Computed values

Crystal & Space group & Method & Remark & Net moment [μB per atom] \\
\hline
MgEr$_{2}$Te$_{4}$ & Fd$\bar{3}$m & PBE & 4f moments left out & 0.00 \\